First-principles data

GLLB-SC gives Y2O3 (yttrium(III) oxide) (Pbcn, orthorhombic) a calculated bandgap of 7.94 eV. In experiments on Y2O3 (Ia-3), the band gap is 5.5 eV.
LAK predicts that Sr2TiSnO6 (Fm-3m) (at 1.5 GPa) has a calculated bandgap of 3.66 eV.
RPBE predicts that PbReS2Se2 (P3m1) has an electronic DOS in a window of about ±0.2 eV centered on the Fermi energy of 0.781 states/eV per atom.
AM05 gives TiSnS4 (I-4m2, tetragonal) a calculated bandgap of 0.44 eV.
PBE gives KTlI2 (P4/mmm, tetragonal) an orientationally averaged electronic relative permittivity ε_r,∞ of 4.555, a directionally averaged long-wavelength refractive index of 2.134 and a lowest zone-centre optic mode frequency (negative when imaginary) of 16.43 cm^-1.
PBEsol predicts that tetragonal lithium indate (+1.5% (001) biaxial strain) has a lattice constant a of 4.404 Å, a c-axis length of 9.069 Å, a density of 5.806 g/cm3, an avg. NN distance r_NN of 2.170 Å, a min. Li–1NN distance of 2.205 Å and a maximum first-shell Li–neighbour separation r_max of 2.376 Å. Experiment gives unstrained LiInO2 (tetragonal α-LiFeO2 structure, I41/amd) a = 4.3, c = 9.32 Å.
PBE+U gives Gd2Pd3Si5 (Ibam, orthorhombic) a volume of 17.3 Å3/atom.
PBEsol predicts that Ba3SnNb2O9 (P-3m1, trigonal) has a lattice constant a of 5.871 Å, a c-axis length of 7.635 Å, a density of 6.270 g/cm3 and an avg. NN distance r_NN of 2.162 Å.
r²SCAN+rVV10 predicts that FeCo2Ni (C2/m) has a volume of 10.9 Å3/atom.
PBEsol gives Sc2InGaO6 (P-6m2) a calculated bandgap of 2.37 eV.
PW91 predicts that SrZn2Sb2 (P-3m1, trigonal) has an electronic DOS in a window of about ±0.2 eV centered on the Fermi energy of 0.038 states/eV per atom.
PBEsol predicts that ordered ZnSe0.25Te0.75 (Pm, monoclinic) has a polycrystalline transverse sound velocity of 2.077 km s⁻¹ and a Debye temperature Θ_D from the average sound velocity of 231.8 K.